According to DFT-r2SCAN, Rb2KAcF8 (I-4m2) has a net spin moment of 0.2 μB/atom.
At the DFT-r2SCAN level, FeCu3 (P4/mmm) shows a net spin moment of 0.0 μB/atom.
According to DFT-r2SCAN, RhPt (Pmmn) has a net spin moment of 0.1 μB/atom.
At the r2SCAN+U level, xanthiosite (Ni3(AsO4)2) (P21/c) shows a net spin moment of 0.0 μB/atom.